DFT results

Compound & Symmetry & System & Functional & Remark & Result \\
\hline
hexagonal Y3InN2 & P6_3/mmc & Ti(Y) center (3-fold site), sublattice concentration 1/18 & r2SCAN & - & lattice parameter a 3.484 Å; c lattice constant 21.15 Å; avg. dopant–NN distance (3 neighbors) 2.102 Å; change in cell volume per atom -2.186 % \\
tetragonal FeBi2 & I4/mcm & Cd(Bi) center, sublattice concentration 1/16 & r2SCAN & - & density of states N(E) averaged over approximately EF ± 0.4 eV 0.597 states/eV per atom; spin polarisation of the electronic states near the Fermi level -41.61 %; maximum site-projected spin moment 2.822 Bohr magnetons \\
wurtzite InN & P63mc & As substituting for In, 1 in 24 & MGGAC & - & computed E_LUMO − E_HOMO 0.000 eV \\
trigonal Ti3WAl2C2 & P3m1 & Ag(Ti) center (site 2 of 3), sublattice concentration 1/12 & r2SCAN+SOC & - & ΔE_sub 4.12 eV \\
Ca4Cu3NiSi8 & C2/m & - & HISS & - & density of states N(E) averaged over approximately EF ± 0.4 eV 0.208 states/eV per atom; energy of mixing ΔE_mix (reference states: CaNiSi2 and CaCuSi2, both in space group P63/mmc) -7.068 meV/atom \\
tetragonal Zr4TiIn5 & P4/mmm & In(Ti)^× center, relative to the pure elements, supercell of 40 atoms & PBEsol & - & defect formation energy 0.72 eV \\
monoclinic Mg2BN2Br & C2/c & (010) facet, film thickness 9.9 Å & PBEsol & - & EA 2.95 eV \\
V3C2 & P4/mbm & - & r2SCAN & - & compression modulus 301 GPa \\
triclinic In4GaAl2As7 & P1 & V(Al)^× center (site 1 of 2), relative to the pure elements, supercell of 28 atoms & HSE06 & doubtful: it includes the strain energy of another functional's geometry & defect formation energy 4.72 eV \\
tetragonal Sr2Ir2InSi & P4mm & Ir(In)^× center, 24 atoms/cell & r2SCAN & doubtful: the average over energy may be far from the value at the Fermi level itself, and can even change the other way & density of states N(E) averaged over approximately EF ± 0.4 eV 0.392 states/eV per atom \\
CaCu2Si & R-3m & (10-10) surface, 4.7 Å film & LDA & - & density of states N(E) averaged over approximately EF ± 0.2 eV 0.590 states/eV per atom \\
Sc2ZrCo3 & P-3m1 & Mn substituting for Co (next to 4 Sc and 4 Zr), 1 in 18 & PBEsol & doubtful & density of states N(E) averaged over approximately EF ± 0.4 eV 0.645 states/eV per atom; cell spin magnetic moment 5.285 Bohr magnetons \\
trigonal Zn3Se2Te & P31m & - & MACE-MPA-0 (machine-learned potential) & - & ΔEf -0.63 eV/atom \\
monoclinic CuAlSSe & Cc & (010) facet, film thickness 3.8 Å & r2SCAN & - & EA 3.08 eV \\
IrPt2Sn4 & R-3m & (11-20) surface, 10.6 Å film & r2SCAN & - & work function Φ 4.67 eV \\
Ca2Ni4ZnP3 & C222 & S substituting for P (5-fold site), 1 in 9 & r2SCAN+SOC & doubtful: it includes the strain energy of another functional's geometry & ΔE_sub -0.04 eV \\
monoclinic Cs4In2SeCl9 & Cm & long dopant–dopant distance & PBEsol+SOC & - & cell spin magnetic moment 1.929 Bohr magnetons; maximum site-projected spin moment 0.467 Bohr magnetons; magnitude of the largest atomic orbital magnetic moment 0.199 Bohr magnetons \\
K2Li2ThS4 & C2/m & (010) surface, 4.1 Å film & HISS & - & computed minimum direct band gap 4.013 eV \\
triclinic Ca4Ta4SO13 & P1 & dopants on nearby sites & HSE06 & - & shortest S–S distance 2.984 Å \\
monoclinic RuAsSe & P2_1/c & (001) facet, film thickness 14.1 Å & r2SCAN & doubtful & work function Φ 4.93 eV \\
rhombohedral Ba6Os2N6O & R-3 & H(i)^× center, 30 atoms/cell & HSE06 & - & cell spin magnetic moment 5.002 Bohr magnetons; maximum site-projected spin moment 0.491 Bohr magnetons \\
hexagonal Ca2Ag & P-62m & - & PET-OMat-S (machine-learned potential) & - & compression modulus 28 GPa \\
monoclinic NiVO4 & C2/c & - & HSE06 & - & magnetic moment per atom 0.17 Bohr magnetons per atom \\
SrCa2CuF8 & P-1 & neutral H interstitial, 36-atom cell & DD-r2SCANH & doubtful: the cell's symmetry or starting geometry may have kept it from a lower structure & computed E_LUMO − E_HOMO 1.293 eV \\
tetragonal Sr4CaTe5 & I4/mmm & V(Sr)^× center (site 2 of 2), relative to the pure elements, supercell of 30 atoms & MACE-MPA-0+D3(BJ) (machine-learned potential) & - & defect formation energy 5.09 eV \\
rhombohedral CaNi2RuO6 & R3 & - & r2SCAN & - & density of states N(E) averaged over approximately EF ± 0.4 eV 0.251 states/eV per atom; spin polarisation of the electronic states near the Fermi level 64.67 %; maximum site-projected spin moment 1.687 Bohr magnetons \\
monoclinic Sn3Si5Ge8 & Pm & Al(Si) center (site 3 of 5), sublattice concentration 1/10 & HSE06 & doubtful: it includes the strain energy of another functional's geometry & ΔE_sub 0.03 eV \\
L12 Fe3Ge & - & Sc(Fe) center, sublattice concentration 1/24 & PBEsol & doubtful & ΔE_sub 0.02 eV \\
orthorhombic Cd2Zn4S3Se3 & Pmm2 & V(Cd)^× center (next to 2 S and 2 Se), relative to the pure elements, supercell of 24 atoms & r2SCAN & - & defect formation energy 3.94 eV \\
Mg3Y3PdCuAl & P3 & neutral Pd-on-Mg antisite, 27-atom cell & PBEsol & - & density of states N(E) averaged over approximately EF ± 0.4 eV 0.747 states/eV per atom \\
tetragonal SrMgAg & P4/nmm & (100) facet, film thickness 11.3 Å & HSE06 & - & density of states N(E) averaged over approximately EF ± 0.2 eV 0.511 states/eV per atom \\
orthorhombic MgZn3Si2O8 & Imm2 & - & GW (G₀W₀@r2SCAN) & - & computed maximum gap around the Fermi energy 4.837 eV; computed E_LUMO − E_HOMO 4.837 eV \\